With DFT-LDA, we obtain for MgZr4Ag (space group P4/mmm) (on the lattice of MgZr4Cu) a mean density of states in a window of roughly ±0.2 eV centred on E$_{F}$ of 0.953 states/eV per atom.